First-principles data

rVV10+SOC run on 1T-MoTe₂ finished: average DOS within approximately ±0.2 eV of the Fermi level = 0.468 states/eV per atom
HSE06 run on W (Im-3m, cubic) finished: average DOS within approximately ±0.2 eV of the Fermi level = 0.300 states/eV per atom, average Fermi velocity = 9.961 10⁵ m/s
PBEsol run on Heusler MnCo2Si (Fm-3m), +4.5% biaxial strain in the (110) plane, other dimensions held finished: average DOS within approximately ±0.2 eV of the Fermi level = 0.336 states/eV per atom, average Fermi velocity = 4.752 10⁵ m/s, spin polarization near E_F = 98.19 %, maximum atom-resolved spin moment = 3.025 μB, E(ε) − E(0) = 68.22 meV atom⁻¹, average in-plane stress (tensile positive) = 20.03 GPa [experiment: unstrained MnCo2Si (L21, Fm-3m): ordered moment 3.6 μB (for Mn)]
rev-vdW-DF2 run on BaCuSn (Imm2, orthorhombic), on the lattice of BaAgSn finished: average DOS within approximately ±0.2 eV of the Fermi level = 0.300 states/eV per atom
r2SCAN run on PdSn₂ (Fm-3m, cubic) finished: average DOS within approximately ±0.2 eV of the Fermi level = 0.362 states/eV per atom, average Fermi velocity = 10.25 10⁵ m/s, Drude ħω_p (rms average over x, y and z) = 6.676 eV, (ρλ)_avg over directions = 11.80 10⁻¹⁶ Ω m²
TM run on Cu₃Si₂ (R-3m, rhombohedral) finished: average DOS within approximately ±0.2 eV of the Fermi level = 0.267 states/eV per atom
vdW-DF2 run on Al₂Ir₂NiPt (P4mm, tetragonal) finished: average DOS within approximately ±0.2 eV of the Fermi level = 0.787 states/eV per atom
WC run on IrPd3 (I4/mmm) finished: average DOS within approximately ±0.2 eV of the Fermi level = 1.672 states/eV per atom, average Fermi velocity = 2.648 10⁵ m/s
HSE06 run on LaNRu₂Si₂ (I4/mmm, tetragonal) finished: average DOS within approximately ±0.2 eV of the Fermi level = 0.130 states/eV per atom, G_H = 71.96 GPa, VRH Young's modulus = 191.6 GPa, elastic stiffness coefficient c11 = 275.5 GPa, elastic stiffness coefficient c12 = 130.5 GPa, elastic stiffness coefficient c13 = 153.0 GPa
PBEsol run on BaCaIrLa₂ (P4/mmm, tetragonal) finished: average DOS within approximately ±0.2 eV of the Fermi level = 0.883 states/eV per atom, G_H = 18.60 GPa, VRH Young's modulus = 48.19 GPa, elastic stiffness coefficient c11 = 88.57 GPa, elastic stiffness coefficient c12 = 28.83 GPa, elastic stiffness coefficient c13 = 17.26 GPa
rev-vdW-DF2 run on Al₃RuSn₂Y₃ (P-62m, hexagonal), on the lattice of Sc3RuAl3Sn2 finished: average DOS within approximately ±0.2 eV of the Fermi level = 0.400 states/eV per atom
LDA run on GaSi₂Y₂ (Immm, orthorhombic) finished: average DOS within approximately ±0.2 eV of the Fermi level = 0.500 states/eV per atom
LDA run on CY (R-3m, rhombohedral) finished: average DOS within approximately ±0.2 eV of the Fermi level = 0.530 states/eV per atom, average Fermi velocity = 3.371 10⁵ m/s
r²SCAN+D3(BJ) run on Au₂BaGaZn (I-4m2, tetragonal) finished: average DOS within approximately ±0.2 eV of the Fermi level = 0.463 states/eV per atom
PBEsol run on BaAu5Zn (I-4m2) (remark: doubtful) finished: average DOS within approximately ±0.2 eV of the Fermi level = 0.413 states/eV per atom
HSE06 run on Hf2GeSb3 (P-4m2) finished: average DOS within approximately ±0.2 eV of the Fermi level = 0.254 states/eV per atom